First-principles data

1. oxygen vacancy in amorphous InGaZnO4 (cooling rate 270 K/ps), Fermi energy at E_C, chemical potential set by ½O2: hybrid DFT (HSE06) (remark: a learned potential made the glass; not checked against measurements) standard deviation over sites of the formation energy (charge +2) 0.73 eV
2. interstitial Cl in amorphous In-Zn oxide (In:Zn = 1:5), Fermi level at the conduction band minimum, against ½Cl2: DD-PBE0 (remark: a learned potential made the glass; not checked against measurements) standard deviation over sites of the formation energy (charge -1) 0.34 eV
3. N_O in amorphous In-Ga-Zn-O (In:Ga:Zn = 3:2:1), Fermi level at the conduction-band minimum, relative to ½N2 and ½O2: hybrid DFT (HSE06) (remark: a learned potential made the glass; not checked against measurements, and a related check on crystals missed) standard deviation over sites of the formation energy (charge +1) 0.46 eV, standard deviation over sites of the formation energy (charge -1) 0.33 eV
4. N_O in amorphous In-Ga-Zn-O (In:Ga:Zn = 10:1:1), Fermi level at the conduction-band minimum, relative to ½N2 and ½O2: DD-PBE0 (remark: a learned potential made the glass; not checked against measurements, and a related check on crystals missed; a single hole may be bound too weakly) standard deviation over sites of the formation energy (charge 0) 0.22 eV
5. an O vacancy holding two H in amorphous In-Ga-Zn oxide (In:Ga:Zn = 5:1:6), Fermi level at the conduction band minimum, against ½O2 and ½H2: hybrid DFT (HSE06) (remark: a learned potential made the glass; not checked against measurements; some of its traps are shallow in r2SCAN, and may ionise in a larger cell) standard deviation over sites of the formation energy (charge 0) 0.31 eV
6. O-vacancy defect in a-In-Ga-Zn-O of metal composition In:Ga:Zn = 1:1:4 (atomic), Fermi energy at E_C, chemical potential set by ½O2: HISS (remark: a learned potential made the glass; not checked against measurements; some of its traps are shallow in r2SCAN, and may ionise in a larger cell) standard deviation over sites of the formation energy (charge 0) 0.40 eV
7. interstitial Cl in amorphous In-Ga-Zn oxide (In:Ga:Zn = 2:1:2), Fermi level at the conduction band minimum, against ½Cl2: hybrid DFT (HSE06) (remark: a learned potential made the glass; not checked against measurements) standard deviation over sites of the formation energy (charge -1) 0.46 eV
8. O interstitial in amorphous In-Ga-O (In:Ga = 3:1), Fermi energy at E_C, chemical potential set by ½O2: DD-PBE0 (remark: a learned potential made the glass; not checked against measurements, and a related check on crystals missed) standard deviation over sites of the formation energy (charge 0) 0.14 eV, standard deviation over sites of the formation energy (charge -2) 0.32 eV
9. an O vacancy in amorphous In-Ga-Zn oxide (In:Ga:Zn = 2:3:1), Fermi level at the conduction band minimum, against ½O2: DFT (r2SCAN) (remark: a learned potential made the glass; not checked against measurements) standard deviation over sites of the formation energy (charge +2) 0.77 eV
10. interstitial Cl in amorphous Ga-Zn oxide (Ga:Zn = 1:5), Fermi level at the conduction band minimum, against ½Cl2: DD-PBE0 (remark: a learned potential made the glass; not checked against measurements) standard deviation over sites of the formation energy (charge -1) 0.34 eV
11. F on O's site in amorphous In-Ga oxide (In:Ga = 1:2), Fermi level at the conduction band minimum, against ½F2 and ½O2: DFT (r2SCAN) (remark: a learned potential made the glass; not checked against measurements; some sites trap no further electrons; some of its traps are shallow in r2SCAN, and may ionise in a larger cell) standard deviation over sites of the formation energy (charge -1) 0.62 eV
12. V_O containing one H in amorphous In_1Ga_2Zn_1O_x, Fermi level at the conduction-band minimum, relative to ½O2 and ½H2: hybrid DFT (HSE06) (remark: a learned potential made the glass; not checked against measurements) standard deviation over sites of the formation energy (charge +1) 0.32 eV
13. F_O in amorphous In-Ga-Zn-O (In:Ga:Zn = 4:1:1), Fermi level at the conduction-band minimum, relative to ½F2 and ½O2: DD-PBE0 (remark: a learned potential made the glass; not checked against measurements; some sites trap no further electrons) standard deviation over sites of the formation energy (charge +1) 0.29 eV
14. H_i defect in amorphous In-Ga-Zn oxide, cation ratio In:Ga:Zn = 1:1:2, Fermi energy at E_C, chemical potential set by ½H2: HSE06 (relaxed in HSE06) (remark: a learned potential made the glass; not checked against measurements) standard deviation over sites of the formation energy (charge +1) 0.22 eV, standard deviation over sites of the formation energy (charge -1, counting only the hydride at -1) 0.28 eV
15. Cl on O's site in amorphous In-Ga-Zn oxide (In:Ga:Zn = 3:1:1), Fermi level at the conduction band minimum, against ½Cl2 and ½O2: hybrid DFT (HSE06) (remark: a learned potential made the glass; not checked against measurements; the sites that gave a value needn't be typical; some sites trap no further electrons; some of its traps are shallow in r2SCAN, and may ionise in a larger cell) standard deviation over sites of the formation energy (charge -1) 0.84 eV
16. N_O in amorphous In-Ga-Zn-O (In:Ga:Zn = 1:3:2), Fermi level at the conduction-band minimum, relative to ½N2 and ½O2: HISS (remark: a learned potential made the glass; not checked against measurements, and a related check on crystals missed; a single hole may be bound too weakly) standard deviation over sites of the formation energy (charge 0) 0.30 eV
17. N_O defect in amorphous In2O3, Fermi level at the conduction-band minimum, relative to ½N2 and ½O2: HISS (remark: a learned potential made the glass; not checked against measurements, and a related check on crystals missed) standard deviation over sites of the formation energy (charge +1) 0.46 eV, standard deviation over sites of the formation energy (charge -1) 0.29 eV
18. substitutional F on the O site in amorphous In-Ga-O (In:Ga = 2:1), Fermi level at the conduction-band minimum, relative to ½F2 and ½O2: HSE06 (relaxed in HSE06) (remark: a learned potential made the glass; not checked against measurements; some of its traps are shallow in r2SCAN, and may ionise in a larger cell) standard deviation over sites of the formation energy (charge -1) 0.54 eV
19. an O vacancy holding one H in amorphous Ga-Zn oxide (Ga:Zn = 5:1), Fermi level at the conduction band minimum, against ½O2 and ½H2: DFT (r2SCAN) (remark: a learned potential made the glass; not checked against measurements) standard deviation over sites of the formation energy (charge +1) 0.41 eV, standard deviation over sites of the formation energy (charge -1) 0.43 eV
20. H interstitial in amorphous Ga-Zn-O (Ga:Zn = 1:1), Fermi energy at E_C, chemical potential set by ½H2: DD-PBE0 (remark: a learned potential made the glass; not checked against measurements; some of its traps are shallow in r2SCAN, and may ionise in a larger cell) standard deviation over sites of the formation energy (charge -1) 0.32 eV
21. Cl interstitial in amorphous In-Ga-O (In:Ga = 1:1), Fermi energy at E_C, chemical potential set by ½Cl2: hybrid DFT (HSE06) (remark: a learned potential made the glass; not checked against measurements) standard deviation over sites of the formation energy (charge -1) 0.43 eV
22. V_O filled by two H in amorphous In-Zn-O, In:Zn = 1:3, Fermi level at the conduction-band minimum, relative to ½O2 and ½H2: DD-PBE0 (remark: a learned potential made the glass; not checked against measurements) standard deviation over sites of the formation energy (charge +2) 0.40 eV, standard deviation over sites of the formation energy (charge 0) 0.29 eV
23. F_O in amorphous In-Ga-Zn-O (In:Ga:Zn = 1:3:6), Fermi level at the conduction-band minimum, relative to ½F2 and ½O2: hybrid DFT (HSE06) (remark: a learned potential made the glass; not checked against measurements; some of its traps are shallow in r2SCAN, and may ionise in a larger cell) standard deviation over sites of the formation energy (charge -1) 0.38 eV
24. interstitial Cl in amorphous In-Zn oxide (In:Zn = 5:1), Fermi level at the conduction band minimum, against ½Cl2: DD-PBE0 (remark: a learned potential made the glass; not checked against measurements) standard deviation over sites of the formation energy (charge -1) 0.49 eV